CoAg5 (space group Cmmm) was studied in PET-OMat-S (machine-learned potential) (remark: not the ground state), where its mean atomic volume equals 17 Å³ per atom. Within r2SCAN meta-GGA, MgV2S6 (space group C2/m) (+1.5% biaxial strain in the (001) plane) is found to have a lattice parameter along the a axis of 11.98 Å, a lattice parameter b of 4.257 Å, a lattice constant c of 8.437 Å, a volumetric mass density of 2.503 g/cc, a mean NN distance of 2.197 Å and a distance from sulfur to the closest atom in its first coordination shell of 2.069 Å. Ru5 Si4 Ti1 (space group P4/mmm) was studied in DFT (PBEsol) (remark: without LO-TO splitting), where its maximum zone-center phonon frequency (no LO-TO splitting) equals 464 1/cm. Within HSE06 hybrid DFT, S2 Se2 Si1 Sn1 (space group C2) (in the GeSiS2Se2 lattice) is found to have a calculated minimum direct band gap of 2.825 eV. Within HSE06 hybrid DFT, Ag1 Ca1 Mg1 Si2 (space group I-4m2) (remark: without LO-TO splitting) is found to have a maximum zone-center phonon frequency (no LO-TO splitting) of 466 1/cm. Mo6 Nb1 Ta2 (space group P-31m) was studied in PET-OMat-S (machine-learned potential), where its bulk modulus B_0 equals 229 GPa. Within vdW-DF-C09, Rh1 W4 (space group R-3m) is found to have a density of states N(E) averaged over approximately E_F ± 0.2 eV of 1.153 states/eV per atom. In2Sb2Te3Se3 (space group Pm) was studied in HISS, where its calculated E_gap equals 0.6 eV.